Computed values

We ran PBEsol ΔSCF on r²SCAN+rVV10 geometries on an O atom (in O3; bonded to 2 O) of reacted O3 (turned into CH3O3 (with CH3 from the slab, on Si)) on SiO$_{2}$(101) (α-cristobalite, 4.9 Si–CH$_{3}$ nm⁻²) (surface coverage 0.61 nm⁻²) (remark: its lab check passed, but had no case like this; other products may be lower; less sure, as electrons probably drifted into a level that the hole pulls down) and found that its O 1s core-level binding energy (CLBE, from the surface's pre-adsorption vacuum level, aligned to one measured peak) is 539.99 eV and its O 1s core-level shift with respect to the substrate line is 3.19 eV.